initially bare amorphous HfO2, then with 7.5 HBr per nm² added, recoil ejection of HfBr3 from the surface, kick along the outward surface normal applied to HfBr3 as a unit, 2 Hf-Br and 1 Hf-O surface bonds, Hf 1.29 Å beneath the topmost atom, 1.19 nm² supercell, T = 0 K | r²SCAN molecular dynamics (remark: not checked against measurements; may be off, as the trajectory didn't conserve energy well; a learned potential made the glass; the threshold for a recoil of one of its atoms alone could be quite different) | threshold recoil energy at which the Hf leaves as HfBr3(OH) 3.43 eV
a-InGaZnO (In:Ga:Zn = 1:2:1), O atom (bonded to 2 In and 1 Ga at 1.81 to 2.12 Å), defect-free quenched configuration #7 | r²SCAN with semicore states (remark: such values missed their lab check; a learned potential made the glass) | ¹⁷O quadrupole coupling C_Q (eQV_zz/h) 5.17 MHz
interstitial O near the interface of Hf0.5Zr0.5O2/SiO2 on Si(001), 3.2 Å into the amorphous Hf0.5Zr0.5O2 from interface 3, the second interface of SiO2 with Hf0.5Zr0.5O2, bonded to 1 Hf + 2 Zr at charge -2, Fermi level at the VBM of Si, against O2 molecules | HISS (remark: one site in one model; not converged with the cell's size; not checked against measurements) | E_form(q = -2) -2.43 eV
α-cristobalite SiO2(101) surface with a coverage of 4.9 Cl/nm², etch step (*O)SiCl3 + HF(g) → *OH + SiCl3F(g) (HF breaking the last Si-O back bond; once the site has reacted with 2 HCl), 1.63 nm² supercell | r²SCAN+rVV10 | calculated Eg of the thin slab before reaction, surface states included 6.57 eV | calculated electronic band gap of the thin slab in the transition structure, with surface states included 5.03 eV | calculated electronic band gap of the thin slab model at the end of the step, including surface states, with any evolved gas removed 6.70 eV
interstitial O near the HfO2/Si(001) interface, 0.6 Å into the Si from interface 2, the lower (001) face of Si against HfO2, bonded to 2 Si at charge 0, bonded to 1 Hf + 1 Si at charge -2 | TASK (remark: one site in one model; includes a wider rearrangement of the stack; its rebonding leaves an atom further out short of a bond; the defect moves or rebonds away from this site; its depth differs with its charge; the same calculation in HSE06 missed its lab check) | effective Hubbard correlation energy U of the defect at charge -1 -1.01 eV
initially clean InP(110) after adsorption of 2.7 N atoms per nm², surface unit cell of 1.47 nm² | HSE06//r²SCAN+rVV10 (remark: a rebuilt layer, which a real surface needn't reach; r2SCAN+rVV10 missed its lab check on level shifts) | ΔE_vac vs. the unmodified surface (referenced to the potential deep in the slab) -0.30 eV
a-In-Ga-O (cation ratio In:Ga = 1:5), O atom (of a hydroxyl; neighbours Ga at 1.84 Å (which has 4 O), Ga at 1.89 Å (5 O); H at 1.027 Å; 1.03 Å from the defect) at interstitial H (charge +1; as a hydroxyl; nearest metals Ga at 2.3 Å, Ga at 2.5 Å, In at 2.8 Å, Ga at 2.8 Å and In at 3.3 Å) | HSE06 on r²SCAN geometries (remark: such values missed their lab check; a learned potential made the glass; includes a lasting rearrangement of the glass) | ¹⁷O quadrupole coupling C_Q (eQV_zz/h) 8.31 MHz | quadrupole asymmetry parameter η 0.03
reaction Rh(CH2CHCHCH2)(Cp)* → Rh(CH2CHCCH2)(Cp)* + H* on Rh(111) precovered with 5.7 NH per nm², 1.57 nm² surface supercell | rev-vdW-DF2 (remark: this method missed its lab check on clean surfaces' barriers; an adsorbate's ring lies on the surface, and has nearly left its metal; an adsorbed state may be short-lived) | Ea from the adsorbed reactant 1.24 eV
Ga7AlAs8 in F-43m, Au on Ga's site, an ordered alloy, on the 4a site with 4 As neighbours at a mean 2.46 Å | HSE06 (remark: spin-orbit coupling matters here, and is left out; may be too deep; less sure for a partly filled d or f shell) | double acceptor level (−2/−1) above Ev 0.89 eV | double acceptor level (−2/−1) below Ec 0.59 eV
CH3OH-based thermal ALD of ruthenium from [Ru(η⁶-p-cymene)(η⁴-1,3-cyclohexadiene)] on Ru(10-11), doses: 10 Pa for 2 s then 100 Pa for 10 s, with 5 s purges, chd: 1,3-cyclohexadiene, cymene: p-cymene | a mean-field microkinetic model on RPBE//rev-vdW-DF2 (worse than guessing on published processes) (remark: this model missed its lab check; the model has no sink for the precursor's carbon, so any that stays limits growth; no growth of Ru; that may be false, as this functional puts deposition too far uphill) | net Ru growth per cycle at 100 °C 0.00 atoms/nm² | net Ru growth per cycle at 200 °C 0.00 atoms/nm² | net Ru growth per cycle at 300 °C 0.00 atoms/nm² | net Ru growth per cycle at 400 °C 0.00 atoms/nm²
a Si dangling bond (backed by two Si and one O) near the interface of SiO2 on Si(001) (model 3), 0.7 Å into the Si from interface 2, total charge 0, reaction: Si• + H2O → Si-OH + H | HISS + transition-state theory with a kT/h prefactor (remark: one path at one site in one model; the bonds that change differ from those named; the released atom ends up bonded, not free; only one step of a longer route, starting from an intermediate; not checked against measurements) | log10(k_rev/s⁻¹) with zero-point energy correction at 125 °C 0.9 | log10(k_rev/s⁻¹) with zero-point energy correction at 400 °C 6.0
4H-silicon carbide, Ag_Si center, 4H polytype, charge 0, spin 3/2, on the hexagonal site of Si, about C3v symmetry, nucleus: Si with 4 C at 1.85 to 1.89 Å, 3.13 Å from the atom with the most spin, mean of 3 alike | PBEsol on HSE06 geometries (remark: the isotropic part lacks core polarization) | isotropic hyperfine constant a(²⁹Si) 2.61 MHz | anisotropic HF interaction constant b for ²⁹Si (defined by A∥ = a + 2b) -0.39 MHz
product complex of the gas-phase protonolysis Sc(N(CH3)2)3 + CH3OH → Sc(N(CH3)2)2(CH3O) + HN(CH3)2, spin singlet | PBE0-D3(BJ)//ωB97X-D3(BJ) (remark: not checked against measurements) | enthalpy at 298 K with respect to the infinitely separated reactants -197.6 kJ mol⁻¹
unterminated amorphous Al2O3, recoil ejection of O from the surface, PKA: O with 3 O–Al bonds to the surface, depth from topmost atom: 0.71 Å, E_PKA = 12.44 eV, direction: outward normal, cell: 1.11 nm², temperature: 0 K, one trajectory | r²SCAN molecular dynamics (remark: a learned potential made the glass) | instantaneous Ek of O in the surface-normal direction at 50.77 fs 1.53 eV | instantaneous Ek of O in the surface-normal direction at 64.24 fs 1.32 eV
c-indium oxide, Pd_In center, charge 0, spin 1/2, on the In site with 6 O at a mean 2.18 Å, about Ci symmetry, nucleus: In with 6 O at 2.14 to 2.24 Å, 3.35 Å from the atom with the most spin, mean of 2 alike, the higher in axial coupling's size of 2 such | DD-PBE0 on HSE06 geometries (remark: the sign means little, as η is near 1) | indium-115 quadrupole coupling constant eQV_zz/h -74.7 MHz
bare Co(0001), C atom (bonded to H, 2 C and Mo; C-C 1.40 to 1.42 Å, C-Mo 2.35 Å; one of 6 alike) of intact adsorbed Mo(C6H6)2, coverage 1.19 per nm² | r²SCAN on r²SCAN+rVV10 geometries (remark: partly dissociated, with a bond stretched by over 18%) | ground-state partial charge on C from Bader analysis -0.17 e | final-state Bader charge of C, including the core-hole charge -1.30 e | core-hole-induced increase in the adsorbate's Bader electron count (overestimates CT) 0.88 | spread of initial-state C 1s binding-energy shifts over like sites (maximum minus minimum) 0.15 eV
gas-phase reaction Rh(C2H4)(acac) + HBr → RhH(C2H4)(acac)Br, acac: acetylacetonate | ωB97X-D3(BJ) | Hirshfeld charge of Rh in the first reactant 0.33 e | reacting Br-H bond distance in reactant 2 1.42 Å | MBO of the reacting Br–H bond in reactant 2 0.99 | Hirshfeld charge on Br in the second reactant -0.10 e
single W atom adsorbed at a close-packed step of V(110) | r²SCAN+rVV10 (remark: this method missed its lab check on barriers; the adatom is metastable, as it's lower once it enters or rearranges the surface) | Ed on the upper terrace (hop mechanism) 0.307 eV | step-edge crossing barrier for a downward hop, referenced to the adatom at the upper edge 2.141 eV | additional step-edge barrier for hopping down, taken as descent saddle energy minus terrace saddle energy 2.154 eV | downhill exchange barrier at the step, from the upper edge 0.059 eV | EES (exchange), descent saddle relative to terrace saddle 0.072 eV
NbSi2 (niobium disilicide) in No. 180, freestanding [2-1-10]-oriented nanowire, 1.08 nm in diameter,, 30 atoms per unit cell, composition Nb10Si20, T = 300 K, transport along the wire axis | r²SCAN (remark: not checked against measurements; partly reconstructed from the ideal cut; magnetic here, unlike the bulk, perhaps spuriously; functionals differ widely on its moments; its moments gain little, and may vanish with more k-points; very sensitive to the Fermi level) | ballistic electrical conductance for a chemical potential shift of -0.2 eV 3.04 G₀ | ballistic electrical conductance for a chemical potential shift of -0.1 eV 2.29 G₀ | ballistic electrical conductance for a chemical potential shift of +0.1 eV 3.55 G₀ | ballistic electrical conductance for a chemical potential shift of +0.2 eV 2.94 G₀
rutile titanium dioxide in No. 136, Os_Ti center, charge 0, spin 1, about D2h symmetry, nucleus: O with 3 Ti at 1.94 to 1.98 Å, 4.59 Å from the atom with the most spin, mean of 8 alike | HSE06 | ¹⁷O isotropic hyperfine coupling constant -0.12 MHz | ¹⁷O anisotropic hfi parameter (A∥ − a)/2 -0.23 MHz | quadrupolar coupling constant χ of oxygen-17 1.74 MHz | η 0.83 | Voronoi spin population of the atom 0.002 electrons | site-projected net spin of p character (PAW sphere) 0.001 electrons
Ni(acac)2 adsorbed on Al/Ni-terminated NiAl(110) precovered with 4.9 C2H5 per nm², 1.64 nm² cell, acac: acetylacetonate | RPBE//rev-vdW-DF2 (remark: the same calculation in rev-vdW-DF2 missed its lab check on clean surfaces; it binds differently on the clean surface) | change in adsorption energy relative to the clean surface (positive = weaker binding) 0.32 eV
bare monoclinic ZrO2(-111) substrate, ordered monolayer of the alcohol C8H18O (R-OH → RO* + H*, R = octyl, H* on a surface anion), 2-molecule cell, 4.51 molecules/nm² | BEEF-vdW on rev-vdW-DF2 geometries (remark: not checked against measurements; protons moved, so the layer isn't quite the equation's product) | SAM formation energy per molecule vs the unfunctionalized surface and gas-phase precursor (negative if exothermic) -1.26 eV
wurtzite GaN with Sr on 25% of the cation sites and Ti on 25% of the cation sites, stress-free, one quasi-random Ga24Sr12Ti12N48 cell, single domain | r²SCAN+rVV10 (remark: this method missed its lab check) | piezoelectric strain coefficient d33 9.7 pm/V | piezoelectric strain coefficient d31 -3.9 pm/V | piezoelectric strain coefficient d15 -4.7 pm/V | d33,f with in-plane substrate clamping, along c 5.88 pm/V
Ni(111) at a terrace loading of 4.8 Br/nm², etch step *NiBr + *Br → NiBr2(g) (the Ni is an adatom, and takes Br from the terrace), surface unit cell of 0.83 nm² | RPBE//r²SCAN+rVV10 (remark: not checked against measurements; another form of the site takes a further ligand with no barrier) | surface reaction energy before product desorption -0.60 eV
gaseous 1,4-C6H4F2, name: 1,4-difluorobenzene | binary-encounter-Bethe (BEB) theory on G0W0 levels//ωB97X-D3(BJ) (remark: not checked against measurements) | total electron impact ionisation cross-section at 10 eV 0.0833 Å² | total electron impact ionisation cross-section at 12 eV 0.603 Å² | total electron impact ionisation cross-section at 15 eV 1.60 Å² | total electron impact ionisation cross-section at 20 eV 4.16 Å² | total electron impact ionisation cross-section at 30 eV 8.69 Å² | total electron impact ionisation cross-section at 50 eV 13.0 Å²
adsorbate-free Mo(110) surface, ordered monolayer of the alcohol C10H5F17O (R-OH → RO* + ½ H2, R = 1H,1H,2H,2H-perfluorodecyl), 1-molecule cell, 2.38 molecules/nm² | rev-vdW-DF2 (remark: not checked against measurements) | SAM formation energy per molecule vs the unfunctionalized surface and gas-phase precursor (negative if exothermic) -2.35 eV | area-normalized reaction energy with respect to the uncoated substrate and the vapor (negative values favorable) -5.6 eV/nm² | work function of the unfunctionalized surface 4.84 eV
a shorted capacitor of polar (Pca21) Hf0.5Zr0.5O2 (001) between W(110) electrodes, 8 cation planes thick, ordered alloy, bcc W strained to fit the film, abrupt single-domain model, polarization counted from cubic fluorite, with 1/2 O added for each outermost cation at its top interface, at the bottom electrode | LDA on r²SCAN+rVV10 geometries (remark: the same calculation in r2SCAN+rVV10 missed its lab check; includes any change in the interface's bonding) | switching-induced shift of the electron injection barrier (P away from minus toward the electrode) -0.45 eV
the aqueous oxidation of the Ge-Si bond of GeH2(SiH3)-SiH3 (a cluster model of SiGe) by H2O2 with HCl, 3 further explicit waters, etchant at 1 mol/L, its parts already together, one-step oxidation | ωB97M-V/SMD//B3LYP-D4 (remark: this method missed its lab check) | electronic energy of the transition state relative to the separated reactants (Ge-O forms, Si-O forms, Ge-Si breaks, O-O breaks and 2 H transfers) 81.9 kJ/mol
TaB2 (tantalum diboride) in No. 191, Ge_Ta center | r²SCAN (remark: not checked against measurements; the ideal crystal is unstable in this method) | solution energy of Ge relative to bulk Ge and bulk Ta 5.10 eV
interstitial Si near the interface of Si4O5N2 on Si(001), 1.6 Å from interface 1 into the Si, q = +2: bonded to 5 Si, q = -1: bonded to 4 Si | HSE06 (remark: one site in one model; one charge is only metastable; the defect moves or rebonds away from this site; this method missed its lab check) | ε_vert(-1→0) − EV(Si) 1.27 eV | Franck-Condon shift in the final state of the -1 → 0 charge transition 0.17 eV | ΔQ (0/-1) 2.7 amu^½ Å
a-Ga-Zn-O (cation ratio Ga:Zn = 1:2), O vacancy holding one H (charge 0; as H on metal; the missing O was bonded to 2 Ga and 1 Zn; nearest metals Zn at 1.7 Å, Ga at 2.1 Å, Ga at 2.1 Å, Ga at 3.4 Å and Zn at 3.4 Å) | HSE06 (remark: not checked against measurements; a learned potential made the glass; it may ionize in a larger cell) | energy relative to the average of the two neighboring charge states (positive if this form is never stable) 0.41 eV
aqueous-phase hydrolysis of the Si-N linkage by H3O⁺ in the SiF3-N(CH3)SiH3 cluster representing SiCN, 3 extra explicit H2O, [etchant] = 1 M, associative pathway | ωB97M-V/SMD//B3LYP-D4 (remark: this method missed its lab check; the change with temperature is unreliable; ωB97M-V's Si-N barriers are far below those from measured etch rates) | maximum Gibbs energy rise from the reactants or any minimum to a later transition state at 80 °C 73.9 kJ mol⁻¹ | lg(k/s⁻¹) per bond from Eyring theory at 80 °C and c(etchant) = 1 mol/L 1.9 | maximum Gibbs energy rise from the reactants or any minimum to a later transition state at 160 °C 90.9 kJ mol⁻¹ | lg(k/s⁻¹) per bond from Eyring theory at 160 °C and c(etchant) = 1 mol/L 2.0